Simulation summary

When atomic N on the Al-terminated Al3Ti(110) surface (1.4 N atoms/nm², most stable site) is calculated with rev-vdW-DF2, the height of N relative to the top atomic plane of the clean surface is 0.47 angstrom, the shortest d(N–Al) is 1.85 angstrom, the shortest d(N–Ti) is 1.89 angstrom and the Bader charge on N is -1.93 e.